Crystal; Symmetry; Theory; Electron effective mass [m_e]
TiSnF₆; C2/m, monoclinic; r²SCAN; 6.90
Tl₃OsBr₇; P1, triclinic; r²SCAN+rVV10; 3.50
LiTaCl₆; P-31m, trigonal; r²SCAN+rVV10; 3.30
C₃H₇NO₇Zn; P2₁2₁2₁, orthorhombic; r²SCAN+rVV10; 5.10
Cs₃W₂Cl₉; P6₃/mmc, hexagonal; r²SCAN+U+rVV10; 7.20
tetragonal spinel MnV₂O₄; I4₁/a, tetragonal; r²SCAN+U; 19.00
KH2F3; C2/c; r²SCAN; 0.59
Cu2MgSn3S8; R-3m; r²SCAN; 0.22